Computed values

Hf [Cmcm] was studied in WC, where its N(E) within ~0.4 eV of E$_F$ equals 0.876 states/eV per atom.